First-principles data

| compound | space group | functional | result |
|---|---|---|---|
| Mg2Sr2Sb2Te | R-3m, #166 | r2SCAN+rVV10 | density 4.41 g/cm³; energy above competing phases 0 meV/atom; cohesive energy 3.48 eV/atom |
| Ca5YGe3 | Imm2 | GGA-PBEsol | density 3.21 g/cm³; states at Fermi level 0.52 per eV per atom |